Calculated properties

Task: estimate the r2SCAN result for monoclinic Ag5F12Zn2 (C2/m).
Answer: m*_DOS (electrons) 5.8 mₑ, effective density of states for electrons at T = 300 K 3.5e+20 cm⁻³, energy of the next same-spin conduction band above the lowest conduction band 0.00 eV, hole mass 41 mₑ, valence-band density-of-states effective mass 21 mₑ and effective DOS Nv (T = 300 K) 2.4e+21 cm⁻³

Task: estimate the r2SCAN result for monoclinic Ag2F8SnSr (P2/m).
Answer: m*_DOS (electrons) 0.56 mₑ, effective density of states for electrons at T = 300 K 1e+19 cm⁻³, energy of the next conduction band above the lowest one 2.94 eV, hole mass 9.3 mₑ, valence-band density-of-states effective mass 13 mₑ and effective DOS Nv (T = 300 K) 1.2e+21 cm⁻³